Q: What does r2SCAN+U+rVV10 give for Pb2VCl6 (space group R-3)?
A: The density of states effective mass for electrons is 0.56 mₑ, the conduction-band effective DOS at 300 K is 1.1e+19 cm⁻³, the energy offset of the next same-spin conduction band is 0.87 eV, the hole mass is 10 mₑ, the hole DOS effective mass is 13 mₑ and the effective density of states in the valence band at 300 K is 1.2e+21 cm⁻³.

Task: estimate the r2SCAN+rVV10 result for C12H10CuN12 (space group P-1).
Answer: density of states effective mass for electrons 11 mₑ, conduction-band effective DOS at 300 K 9.3e+20 cm⁻³, energy offset of the next same-spin conduction band 1.64 eV, energy separation to the opposite-spin conduction band minimum 1.67 eV, hole mass 5.8 mₑ and hole DOS effective mass 4.8 mₑ

Task: estimate the DFT (r2SCAN) result for CaBe2N2 (space group I4/mcm).
Answer: density of states effective mass for electrons 0.91 mₑ, conduction-band effective DOS at 300 K 2.2e+19 cm⁻³, energy difference between the first and second conduction bands 1.91 eV, hole mass 2.5 mₑ, hole DOS effective mass 4.7 mₑ and effective density of states in the valence band at 300 K 2.6e+20 cm⁻³

Task: estimate the DFT (r2SCAN) result for SrNb10SiO19 (space group P6_3).
Answer: density of states effective mass for electrons 6.9 mₑ, conduction-band effective DOS at 300 K 4.5e+20 cm⁻³, energy offset of the next same-spin conduction band 0.00 eV, hole mass 8.1 mₑ, hole DOS effective mass 8.1 mₑ and effective density of states in the valence band at 300 K 5.8e+20 cm⁻³

Q: What does DFT (r2SCAN) give for Fr2HgF6 (space group Fm-3m)?
A: The density of states effective mass for electrons is 8.0 mₑ, the conduction-band effective DOS at 300 K is 5.7e+20 cm⁻³, the energy offset of the next same-spin conduction band is 0.00 eV, the hole mass is 22 mₑ, the hole DOS effective mass is 14 mₑ and the effective density of states in the valence band at 300 K is 1.3e+21 cm⁻³.

Task: estimate the DFT (r2SCAN) result for KLiNpF6 (space group P-31c).
Answer: density of states effective mass for electrons 34 mₑ, conduction-band effective DOS at 300 K 4.9e+21 cm⁻³, energy offset of the next same-spin conduction band 0.00 eV, energy separation to the opposite-spin conduction band minimum 0.24 eV, hole DOS effective mass 41 mₑ and effective density of states in the valence band at 300 K 6.5e+21 cm⁻³

Task: estimate the r2SCAN+rVV10 result for CsRbEu2Sb2 (space group P4mm).
Answer: density of states effective mass for electrons 0.51 mₑ, conduction-band effective DOS at 300 K 9.1e+18 cm⁻³, energy offset of the next same-spin conduction band 0.23 eV, energy separation to the opposite-spin conduction band minimum 0.46 eV, hole mass 45 mₑ and hole DOS effective mass 35 mₑ

Task: estimate the r2SCAN+rVV10 result for NaHgNpCl6 (space group P312).
Answer: density of states effective mass for electrons 0.73 mₑ, conduction-band effective DOS at 300 K 1.6e+19 cm⁻³, energy offset of the next same-spin conduction band 0.93 eV, energy separation to the opposite-spin conduction band minimum 0.24 eV, hole mass 10 mₑ and hole DOS effective mass 7.7 mₑ

Task: estimate the DFT (r2SCAN) result for Cs2Mg(SeO4)2·6H2O Tutton's salt.
Answer: density of states effective mass for electrons 0.62 mₑ, conduction-band effective DOS at 300 K 1.2e+19 cm⁻³, energy difference between the first and second conduction bands 0.49 eV, hole mass 34 mₑ, hole DOS effective mass 19 mₑ and effective density of states in the valence band at 300 K 2e+21 cm⁻³

Q: What does DFT (r2SCAN) give for TlCuTiSe3 (space group P2_1/m)?
A: The density of states effective mass for electrons is 2.7 mₑ, the conduction-band effective DOS at 300 K is 1.1e+20 cm⁻³, the energy difference between the first and second conduction bands is 0.01 eV, the hole mass is 0.95 mₑ, the hole DOS effective mass is 2.3 mₑ and the effective density of states in the valence band at 300 K is 8.6e+19 cm⁻³.

Task: estimate the r2SCAN+U result for Sr3NiOs2O9 (space group P-3m1).
Answer: density of states effective mass for electrons 14 mₑ, conduction-band effective DOS at 300 K 1.2e+21 cm⁻³, energy offset of the next same-spin conduction band 0.00 eV, hole mass 2.7 mₑ, hole DOS effective mass 11 mₑ and effective density of states in the valence band at 300 K 9.5e+20 cm⁻³

Task: estimate the DFT (r2SCAN) result for FrCuF4 (space group P4/mbm).
Answer: density of states effective mass for electrons 8.9 mₑ, conduction-band effective DOS at 300 K 6.7e+20 cm⁻³, energy difference between the first and second conduction bands 0.00 eV, hole mass 2.7 mₑ, hole DOS effective mass 9.5 mₑ and effective density of states in the valence band at 300 K 7.4e+20 cm⁻³

Task: estimate the DFT (r2SCAN) result for Cu3(P2O7)2 (space group P-1).
Answer: density of states effective mass for electrons 14 mₑ, conduction-band effective DOS at 300 K 1.3e+21 cm⁻³, energy offset of the next same-spin conduction band 0.00 eV, hole mass 13 mₑ, hole DOS effective mass 14 mₑ and effective density of states in the valence band at 300 K 1.3e+21 cm⁻³

Task: estimate the r2SCAN+U result for KMnPaO5 (space group C2/c).
Answer: density of states effective mass for electrons 5.3 mₑ, conduction-band effective DOS at 300 K 3.1e+20 cm⁻³, energy offset of the next same-spin conduction band 0.05 eV, energy separation to the opposite-spin conduction band minimum 1.54 eV, hole mass 2.4 mₑ and hole DOS effective mass 1.4 mₑ

Q: What does DFT (r2SCAN) give for Rb3Cd2SnF9 (space group P-3m1)?
A: The density of states effective mass for electrons is 0.51 mₑ, the conduction-band effective DOS at 300 K is 9.1e+18 cm⁻³, the energy difference between the first and second conduction bands is 1.82 eV, the hole mass is 1.6 mₑ, the hole DOS effective mass is 2.5 mₑ and the effective density of states in the valence band at 300 K is 9.9e+19 cm⁻³.

Task: estimate the DFT (r2SCAN) result for Er2ZrS5 (space group Pnma).
Answer: density of states effective mass for electrons 1.0 mₑ, conduction-band effective DOS at 300 K 2.5e+19 cm⁻³, energy difference between the first and second conduction bands 0.25 eV, hole mass 0.72 mₑ, hole DOS effective mass 0.69 mₑ and effective density of states in the valence band at 300 K 1.4e+19 cm⁻³

Q: What does r2SCAN+rVV10 give for Fr2YAgCl6 (space group Fm-3m)?
A: The density of states effective mass for electrons is 0.42 mₑ, the conduction-band effective DOS at 300 K is 6.8e+18 cm⁻³, the energy difference between the first and second conduction bands is 0.13 eV, the hole mass is 1.2 mₑ, the hole DOS effective mass is 9.3 mₑ and the effective density of states in the valence band at 300 K is 7.1e+20 cm⁻³.

Q: What does DFT (r2SCAN) give for Ba(ClO4)2 (barium perchlorate) (space group Fddd)?
A: The density of states effective mass for electrons is 0.65 mₑ, the conduction-band effective DOS at 300 K is 1.3e+19 cm⁻³, the energy difference between the first and second conduction bands is 0.12 eV, the hole mass is 8.4 mₑ, the hole DOS effective mass is 12 mₑ and the effective density of states in the valence band at 300 K is 9.9e+20 cm⁻³.

Q: What does DFT (r2SCAN) give for LiCaTa2O6F (space group Imma)?
A: The density of states effective mass for electrons is 0.93 mₑ, the conduction-band effective DOS at 300 K is 2.3e+19 cm⁻³, the energy difference between the first and second conduction bands is 0.03 eV, the hole mass is 2.6 mₑ, the hole DOS effective mass is 5.1 mₑ and the effective density of states in the valence band at 300 K is 2.9e+20 cm⁻³.

Task: estimate the r2SCAN+rVV10 result for CaIn2Te4 (space group Cccm).
Answer: density of states effective mass for electrons 0.40 mₑ, conduction-band effective DOS at 300 K 6.4e+18 cm⁻³, energy difference between the first and second conduction bands 0.62 eV, hole mass 0.55 mₑ, hole DOS effective mass 0.89 mₑ and effective density of states in the valence band at 300 K 2.1e+19 cm⁻³

Q: What does DFT (r2SCAN) give for Pr3WO6Cl3 (space group P63/m)?
A: The density of states effective mass for electrons is 8.6 mₑ, the conduction-band effective DOS at 300 K is 6.3e+20 cm⁻³, the energy difference between the first and second conduction bands is 0.00 eV, the hole mass is 2.2 mₑ, the hole DOS effective mass is 6.5 mₑ and the effective density of states in the valence band at 300 K is 4.1e+20 cm⁻³.

Task: estimate the DFT (r2SCAN) result for LiBH4 (space group Pnma).
Answer: density of states effective mass for electrons 2.3 mₑ, conduction-band effective DOS at 300 K 8.5e+19 cm⁻³, energy difference between the first and second conduction bands 0.00 eV, hole mass 2.6 mₑ, hole DOS effective mass 3.0 mₑ and effective density of states in the valence band at 300 K 1.3e+20 cm⁻³

Q: What does DFT (r2SCAN) give for MgAl(HPO4)(PO4)·2H2O (space group P2_1)?
A: The density of states effective mass for electrons is 0.51 mₑ, the conduction-band effective DOS at 300 K is 9.1e+18 cm⁻³, the energy difference between the first and second conduction bands is 1.67 eV, the hole mass is 16 mₑ, the hole DOS effective mass is 17 mₑ and the effective density of states in the valence band at 300 K is 1.7e+21 cm⁻³.

Task: estimate the r2SCAN+rVV10 result for Cs2MnAuS4 (space group Amm2).
Answer: density of states effective mass for electrons 1.3 mₑ, conduction-band effective DOS at 300 K 3.6e+19 cm⁻³, energy offset of the next same-spin conduction band 0.37 eV, hole mass 3.7 mₑ, hole DOS effective mass 5.5 mₑ and effective density of states in the valence band at 300 K 3.3e+20 cm⁻³

Q: What does r2SCAN+U give for MnV2SbO8 (space group Cmmm)?
A: The density of states effective mass for electrons is 0.80 mₑ, the conduction-band effective DOS at 300 K is 1.8e+19 cm⁻³, the energy offset of the next same-spin conduction band is 0.72 eV, the energy separation to the opposite-spin conduction band minimum is 1.31 eV, the hole mass is 0.59 mₑ and the hole DOS effective mass is 1.8 mₑ.

Q: What does DFT (r2SCAN) give for P4ON6 (space group Pnnm)?
A: The density of states effective mass for electrons is 1.9 mₑ, the conduction-band effective DOS at 300 K is 6.7e+19 cm⁻³, the energy difference between the first and second conduction bands is 0.00 eV, the hole mass is 3.0 mₑ, the hole DOS effective mass is 9.3 mₑ and the effective density of states in the valence band at 300 K is 7.2e+20 cm⁻³.

Task: estimate the DFT (r2SCAN) result for cubic magnesium hexafluorozirconate.
Answer: density of states effective mass for electrons 27 mₑ, conduction-band effective DOS at 300 K 3.5e+21 cm⁻³, energy difference between the first and second conduction bands 0.00 eV, hole mass 3.9 mₑ, hole DOS effective mass 18 mₑ and effective density of states in the valence band at 300 K 1.8e+21 cm⁻³

Task: estimate the r2SCAN+rVV10 result for UBr2F (space group R3m).
Answer: density of states effective mass for electrons 0.62 mₑ, conduction-band effective DOS at 300 K 1.2e+19 cm⁻³, energy offset of the next same-spin conduction band 0.27 eV, energy separation to the opposite-spin conduction band minimum 0.71 eV, hole mass 29 mₑ and hole DOS effective mass 16 mₑ

Q: What does DFT (r2SCAN) give for Na3Ho3HfS8 (space group R-3m)?
A: The density of states effective mass for electrons is 0.72 mₑ, the conduction-band effective DOS at 300 K is 1.5e+19 cm⁻³, the energy difference between the first and second conduction bands is 0.15 eV, the hole mass is 0.89 mₑ, the hole DOS effective mass is 2.1 mₑ and the effective density of states in the valence band at 300 K is 7.7e+19 cm⁻³.

Q: What does r2SCAN+U give for VO(SeO3) (vanadyl selenite) (space group P2_1/c)?
A: The density of states effective mass for electrons is 2.9 mₑ, the conduction-band effective DOS at 300 K is 1.2e+20 cm⁻³, the energy offset of the next same-spin conduction band is 0.00 eV, the energy separation to the opposite-spin conduction band minimum is 0.72 eV, the hole mass is 7.0 mₑ and the hole DOS effective mass is 6.0 mₑ.

Q: What does r2SCAN+rVV10 give for C4H4BrCu3N6 (space group P-1)?
A: The density of states effective mass for electrons is 3.4 mₑ, the conduction-band effective DOS at 300 K is 1.6e+20 cm⁻³, the energy difference between the first and second conduction bands is 0.06 eV, the hole mass is 24 mₑ, the hole DOS effective mass is 8.5 mₑ and the effective density of states in the valence band at 300 K is 6.2e+20 cm⁻³.

Q: What does DFT (r2SCAN) give for La2CuS4 (space group P2_1/c)?
A: The density of states effective mass for electrons is 4.7 mₑ, the conduction-band effective DOS at 300 K is 2.6e+20 cm⁻³, the energy difference between the first and second conduction bands is 0.00 eV, the hole mass is 1.5 mₑ, the hole DOS effective mass is 2.5 mₑ and the effective density of states in the valence band at 300 K is 1e+20 cm⁻³.